DFT results

| Compound | Space group | System | Functional | Remark | Result |
|---|---|---|---|---|---|
| gas-phase reaction BHI2 → BI + HI | - | - | transition-state theory on ωB97M(2)//PBE0-D3(BJ) with Lindemann falloff | the same calculation in ωB97M-V missed its lab check on main-group rates; the saddle lies below the separated products | log10 of the rate constant in s⁻¹ (300 °C, in 100 Pa of N2) -18.9 |
| cubic strontium titanium trioxide | Pm-3m, #221 | Co$_\text{i}$ | r²SCAN with HSE06 band edges | a lower state may be missing; such peaks were too low in GaN | emission peak if radiative (electron capture at charge +3) 1.07 eV |
| Na-Sc co-doped wurtzite ZnO with 4.17% Na and 4.17% Sc on the cation sites | - | zero pressure, one Zn$_{44}$Na$_{2}$Sc$_{2}$O$_{48}$ SQS, single-domain state | DFT (PBEsol) | the same calculation in r2SCAN+rVV10 missed its lab check | piezoelectric constant d33 14.5 pm/V; piezoelectric constant d31 -6.9 pm/V; piezoelectric constant d15 -13.2 pm/V; piezoelectric constant d33,f of a clamped film (along c) 6.89 pm/V |
| the reactant complex of the gas-phase reaction Ru(tmm)(CO)2 + Si(OH)3(Si(OH)3) → Ru(Si(OH)3)2(tmm)(CO)2 | - | singlet; second reactant: a molecular model of an oxygen vacancy, which is an Si-Si bond; surface modeled: silica; tmm: trimethylenemethane | PBE0-D3(BJ)//ωB97X-D3(BJ) | not checked against measurements | enthalpy at 298 K relative to the separated reactants -87.5 kJ/mol |
| gaseous AlMe2(CH2Ph) | - | name: (benzyl)dimethylaluminium | r²SCAN-D4//ωB97X-D3(BJ) | not checked against measurements | adiabatic electron affinity 0.38 eV; anion vertical detachment energy 1.09 eV |
| *C$_{2}$H$_{5}$ + *O → *CH$_{3}$CH + *OH on Ru(10-15) | - | - | optB88-vdW//rev-vdW-DF2 | the same calculation in rev-vdW-DF2 missed its lab check | activation barrier from the separately adsorbed reactants 1.61 eV |
| bare C54 TiSi$_{2}$(001) surface | - | reaction Ru(tmm)(CO)3 → Ru(tmm)(CO)2* + CO* (Ru(tmm)(CO)3 = tricarbonyl(trimethylenemethane)ruthenium) at a full inhibitor layer of trimethoxy(propyl)silane (bound by Si(nPr)(OMe)3 → SiC5H13O2* + CH3O*; 1.3 per nm²), A = 1.57 nm² per cell | optB88-vdW//r²SCAN+rVV10 | not checked against measurements; the inhibitors move aside, over an unknown barrier; the slab has a lower form | reaction energy (from the separated reactants to the adsorbed products) -1.22 eV |
| gas-phase dissociative ionization e⁻ + SnCl2(OtBu) → SnCl(OtBu)⁺ + Cl + 2 e⁻ | - | - | r²SCAN-D4//ωB97X-D3(BJ) | not checked against measurements | thermochemical threshold energy at 0 K 10.78 eV |
| amorphous SiO2 of ordinary density, built by bond switching | - | one triplet O2 molecule, at one cell's bottleneck, in a ring of 7 Si and 7 O atoms, centred 2.46 Å from the nearest atom of the undisturbed glass, closest contact O to O 2.52 Å | r²SCAN on r²SCAN+rVV10 geometries | the same calculation in r2SCAN+rVV10 missed its lab check on average over such films; the glass is a bond-switching model; the search can miss sites where the gas takes an electron or reacts | barrier to permeation (highest point of the easiest path through the glass, relative to the free gas) 0.66 eV |
| low-density a-InGaZnO$_{4}$ (ρ = 4.75 g/cm³) | - | in the absence of defects | HSE06 ΔSCF on r²SCAN geometries | such values missed their lab check; a learned potential made the glass | change in the mean binding-energy difference O 1s less In 3d (relative to crystalline In2O3, highest of 8 quenched samples) 0.20 eV; scatter (1σ) of the change in the mean binding-energy difference O 1s less In 3d (over 8 quenched samples) 0.07 eV; change in the mean binding-energy difference O 1s less Zn 2p (relative to crystalline ZnO, mean over 8 quenched samples) -0.31 eV; change in the mean binding-energy difference O 1s less Zn 2p (relative to crystalline ZnO, lowest of 8 quenched samples) -0.46 eV; change in the mean binding-energy difference O 1s less Zn 2p (relative to crystalline ZnO, highest of 8 quenched samples) -0.19 eV; scatter (1σ) of the change in the mean binding-energy difference O 1s less Zn 2p (over 8 quenched samples) 0.1 eV |
| gaseous Ti(NH2)3(NMe2) | - | name: triamido(dimethylamido)titanium | binary-encounter-Bethe (BEB) theory on Hartree-Fock orbitals with an ωB97M-V threshold | not checked against measurements; Hartree-Fock's electronic state may differ from DFT's | peak total electron-impact ionization cross section 19.2 Å²; electron energy at the peak of the ionization cross section 78 eV |
| reactant complex of the gas-phase reaction Al(CH3CH(CH3)O)(CH3)2 + SiF(OH)(OSiH3)2 → Al(OSiF(OSiH3)2)(CH3CH(CH3)O)(CH3) + CH4 | - | singlet; second reactant: a molecular model of a silanol beside a fluoride; surface modeled: silica | r²SCAN-D4//ωB97X-D3(BJ) | not checked against measurements | enthalpy at 298 K relative to the separated reactants -89.4 kJ/mol |
| cyclopentadienyl detachment step on Al–Co-terminated CoAl(110) (Al(N(CH$_{3}$)$_{2}$)2(Cp)* → Al(N(CH$_{3}$)$_{2}$)2* + (Cp)*) | - | - | r²SCAN+rVV10//rev-vdW-DF2 | this method puts whole depositions too far uphill; the program warned about an electronic state; the slab's lower magnetic state isn't used | reaction energy (each species adsorbed separately) 0.24 eV |
| amorphous 2:1:2 indium-gallium-zinc oxide | - | In atom (bonded to 6 O at 2.09 to 2.33 Å), quenched structure 2, no defects | r²SCAN with semicore states | such values missed their lab check, which had only other elements; a learned potential made the glass | quadrupole coupling C_Q of ¹¹⁵In -221 MHz |
| amorphous gallium zinc oxide with an atomic Ga:Zn ratio of 1:1 | - | metal atom (of those within 4 Å) whose 1s level changes most at an O vacancy (charge +2) | LAK on r²SCAN geometries | such values missed their lab check; a learned potential made the glass; some sites include a lasting rearrangement of the glass | size of the quadrupole coupling C_Q of ⁶⁷Zn (mean over 6 sites where that is Zn) 39.3 MHz; size of the quadrupole coupling C_Q of ⁶⁷Zn (lowest of 6 sites where that is Zn) 15.8 MHz; size of the quadrupole coupling C_Q of ⁶⁷Zn (highest of 6 sites where that is Zn) 56.4 MHz; scatter (1σ) of the size of the quadrupole coupling C_Q of ⁶⁷Zn (over 6 sites where that is Zn) 17.1 MHz; size of the quadrupole coupling C_Q of ⁶⁷Zn (mean over the 3 sites where it's bonded to 3 O) 54.1 MHz; size of the quadrupole coupling C_Q of ⁶⁷Zn (mean over the 3 sites where it's bonded to 4 O) 24.5 MHz |
| Hf$_{0.25}$Zr$_{0.75}$O$_{2}$ in the antipolar Pbca structure with a cation-site Ge doping level of 6.25% | - | zero stress, one Zr$_{23}$Hf$_{7}$Ge$_{2}$O$_{64}$ special quasirandom structure (SQS) | r²SCAN+rVV10 | - | volume per cation site 33.11 Å³ |
| zinc-blende carborundum | - | N$_\text{C}$-V$_\text{Si}$ associate, 3C polytype, charge 0, spin 3/2, about C3v symmetry, nucleus: Si with 4 C at 1.84 to 1.90 Å, 1.84 Å from the atom with the most spin, mean of 3 alike | DD-PBE0 on HSE06 geometries | a state with opposed spins is lower; not HSE06's ground state | net spin on the atom (in its Voronoi cell) 0.012 electrons |
| Pca2_1 Hf$_{0.5}$Zr$_{0.5}$O$_{2}$ (111) slab in vacuum (5 cation layers) | - | polar c axis, layer-by-layer Hf/Zr ordering, coverage of 1 H$_{2}$O on each face with 1 H⁺ relocated from the positive to the negative face, both per 45 Å² | one-shot HSE06 on r²SCAN+rVV10 orbitals and geometries | not checked against measurements | surface energy (mean of both faces, relative to the crystal and free H2O at 0 K) 0.74 J/m²; energy relative to the bulk monoclinic (P21/c) phase and free H2O at 0 K 276.0 meV per cation; energy of the crystal that it was cut from relative to the bulk monoclinic (P21/c) phase 66.1 meV per cation; energy change from the bare film (per cell, taking up H2O, negative if favorable) -3.142 eV |
| second intermediate in the aqueous cleavage of the Sn-O bond of Sn(OH)3-OSn(OH)3 (a cluster model of SnO2) by F⁻ | - | 6 further explicit waters, etchant at 1 mol/L, a path on which the metal first binds the new group; at this point: with the bond whole and a new group other than water on the metal | ωB97M-V/SMD//B3LYP-D4 | - | Sn-O Wiberg bond order (bond to the leaving group) 0.23; intrinsic atomic orbital charge on the central Sn 1.97 e; intrinsic atomic orbital charge on the leaving O -0.71 e; Sn-F Wiberg bond order (new bond) 0.46 |
| gas-phase reaction SiF3I → SiF3 + I | - | - | a collision-limit estimate on ωB97M-V//PBE0-D3(BJ) with Lindemann falloff | not checked against measurements | log10 of an upper bound on the rate constant in s⁻¹ (300 °C, in 100 Pa of N2) -14.4 |
| polar Pca2₁ ZrO$_{2}$ containing Pr on 6.25% of cation sites together with compensating O-site vacancies on 1.56% of O sites | - | zero stress, one Zr$_{30}$Pr$_{2}$O$_{63}$ special quasirandom structure (SQS) | DFT (r2SCAN) | - | mean static permittivity (at fixed strain) 26.8; static permittivity along the long axis a (at fixed strain) 22.4; static permittivity along b (at fixed strain) 28.2; static permittivity along the polar axis c (at fixed strain) 29.8 |
| elemental silicon-I | - | Te$_\text{Si}$, charge +2, atom: Si with 3 Si at 2.35 Å and 1 Te at 2.62 Å, 2.6 Å from the defect | PBEsol ΔSCF on r²SCAN geometries | such values missed their lab check; one k-point can split like atoms by about 0.3 eV; the frozen core may make Si's shifts 10 to 20% too large; less sure, as charge may have moved towards the hole | core-level Si 2p binding-energy shift (relative to the perfect crystal) 1.18 eV |
| monoclinic P21/c ZrO$_{2}$ with 6.25% cation-site Gd doping and 1.56% of O sites vacant for charge compensation | - | on a (111) polar-phase template at +2% epitaxial strain, in its own energetically favored orientation, one Zr$_{30}$Gd$_{2}$O$_{63}$ quasirandom configuration | r²SCAN+rVV10 | - | density 6.113 g/cm³; effective polar phonon frequency 334 cm-1 |
| gas-phase ion-pair formation e⁻ + APTES → CH3CH2OSi(O)(OCH2CH3)CH2CH2CH2NH2⁺ (rearranged) + C2H5⁻ + e⁻ | - | parent molecule: (3-aminopropyl)triethoxysilane | PBE0-D3(BJ)//ωB97X-D3(BJ) | not checked against measurements | thermochemical threshold energy at 0 K 8.28 eV |